formula	symmetry	case	functional	remark	result	experiment
Ba2SrMnS4O2	I4/mmm	-	DFT (PBEsol)	-	net spin moment 0.10 μ_B/atom	-
Fe2Si	P-3m1	Cr substituting for Si, 1 in 12	DFT (PBEsol)	doubtful	a-axis length 3.885 angstrom; lattice parameter c 4.778 angstrom; average distance from the dopant site to its 8 nearest neighbors 2.416 angstrom; relative change in volume per atom 0.158 %	-
BiSnTi4N2	#187	neutral N vacancy (V_N), 32-atom cell, from the pure elements	BLYP	doubtful: it includes the strain energy of another functional's geometry	formation enthalpy 4.02 eV	-
Fe4Ni3	P-1	-	DFT (PBEsol)	-	density of states N(E) averaged over approximately E_F ± 0.4 eV 1.014 states/eV per atom; spin polarization ratio near the Fermi energy -18.36 %; largest atomic spin magnetic moment 2.518 μ_B	-
(001) Au2PdHf surface	#59	5.0 Å film	r2SCAN meta-GGA	doubtful	electron work function 4.62 eV	-
InGa2As2Sb	Cm	-	DFT (PBEsol)	-	θ_D from the mean sound velocity 269.1 K	-
Ni4CoFe5	#83	-	DFT (PBEsol)	-	C13 172.8 GPa; C33 320.6 GPa; C44 142.9 GPa; largest atomic spin magnetic moment 2.554 μ_B; Poisson's ratio (Voigt–Reuss–Hill average) 0.295; v_L (polycrystal) 6.075 km s⁻¹	-
(11-20) NiCo2Ru3 surface	#156	6.6 Å film	DFT (PBEsol)	-	electron work function 4.57 eV	-
Ba3SiS4O	R3m	-	r²SCAN+D3(BJ)	-	ΔE_f -2.25 eV per atom	-
Ti2ZrMoSe8	-	neutral Se vacancy (next to 1 Mo and 2 Ti) in a sheet, 24-atom cell	DFT (PBEsol)	doubtful	electron work function 4.97 eV	-
GaZn3Pt4Ca2	#115	neutral Ga-on-Pt antisite defect (Ga_Pt) (site 1 of 3), 30-atom cell	r2SCAN meta-GGA	-	density of states N(E) averaged over approximately E_F ± 0.4 eV 0.363 states/eV per atom	-
Pt3VS3Se5	#8	N replacing S (N_S) (site 1 of 3), 11.1% N	r²SCAN+D3(BJ)	-	density of states N(E) averaged over approximately E_F ± 0.4 eV 0.226 states/eV per atom; spin polarization ratio near the Fermi energy 39.11 %; cell spin magnetic moment 2.628 μ_B; largest atomic spin magnetic moment 1.164 μ_B	-
HgCd4S4Se	#8	neutral S vacancy (V_S) (site 2 of 4), 30-atom cell, from the pure elements	DFT-LDA	-	formation enthalpy 2.81 eV	-
Ru3Mo2W	#187	-	PBEsol+DMFT	-	largest long-lived d-shell local moment in the paramagnetic state 0.108 μ_B; largest instantaneous d-shell magnetic moment 1.775 μ_B	-
Pd9ZrCa2	#123	neutral Pd vacancy (V_Pd) (site 3 of 4), 24-atom cell, from the pure elements	TM	doubtful: it includes the strain energy of another functional's geometry	formation enthalpy 1.42 eV	-
Pd3HfTe7Se	#156	Pb replacing Pd (Pb_Pd) (site 3 of 3), 1 in 9	r2SCAN meta-GGA	doubtful: it includes the strain energy of another functional's geometry	energy of substitution 0.71 eV	-
VNb3O10	#6	-	r²SCAN+rVV10	doubtful	electron effective mass 1.27 m0	-
BaSr3Ni2H8	Amm2	-	r2SCAN meta-GGA	-	average volume per atom 15.1 A^3/atom	-
GaPt2Sc2	#71	-	r2SCAN meta-GGA	-	average volume per atom 18.1 A^3/atom	-
Al2NiIr2Ru3	-	(110) thin film, about 8 Å thick (on the ordered crystal's own axes), with Ti for the outermost Al	HSE06 hybrid DFT	-	calculated band gap 0.00 eV	-
(110) Al5Pd4Mn surface	#123	8.5 Å film	DFT (PBEsol)	-	average nearest-neighbor distance ⟨d_NN⟩ 2.549 angstrom; distance between the top and bottom atomic planes of the slab 6.599 angstrom; smallest interatomic separation 2.467 angstrom	-
GaCrMg14	#187	neutral interstitial Ga (Ga_i), 32-atom cell	r2SCAN meta-GGA	doubtful	cell spin magnetic moment 8.521 μ_B	-
BaMgS2	Pmmn	(100) surface, 12.5 Å film	HSE06 hybrid DFT	-	valence band maximum below the vacuum level 5.34 eV	-
Mg2IrSi2	P4/mbm	(100) surface, 15.5 Å film	WC	-	electron work function 4.07 eV	-
WNbTa2S8	#156	neutral Nb vacancy (V_Nb), 48-atom cell	BEEF-vdW	-	density of states N(E) averaged over approximately E_F ± 0.4 eV 0.468 states/eV per atom	-
Ni2Pt2W	#12	neutral Ni vacancy (V_Ni), 30-atom cell	BEEF-vdW	-	density of states N(E) averaged over approximately E_F ± 0.4 eV 0.837 states/eV per atom	-
AlYGeO5	#55	F replacing O (F_O) (next to 2 Ge), 1 in 20	r2SCAN meta-GGA	-	cell spin magnetic moment 1 μ_B; largest atomic spin magnetic moment 0.127 μ_B	-
Ba2IrPdIn4	Amm2	(010) surface, 9.0 Å film	HSE06 hybrid DFT	doubtful: it includes the strain energy of another functional's geometry	surface energy per unit area 0.83 J/m2	-
GaVO4 (gallium orthovanadate)	#63	Ti replacing vanadium (Ti_V), 1 in 6	HSE06 hybrid DFT	-	energy of substitution 1.60 eV	-
Ba2SeH2	P-3m1	(10-11) surface, 10.4 Å film	HISS	-	calculated smallest direct gap 3.081 eV	-
SrNb2O6 (strontium metaniobate)	#12	-	DFT (PBEsol)	-	static relative permittivity 15.3	SrNb2O6 (P21/c): static permittivity 20.1 (ceramic, microwave frequency)
(11-20) Th2N2Se surface	#164	4.0 Å film	HSE06 hybrid DFT	-	average nearest-neighbor distance ⟨d_NN⟩ 2.358 angstrom; distance between the top and bottom atomic planes of the slab 2.245 angstrom; smallest interatomic separation 2.178 angstrom	-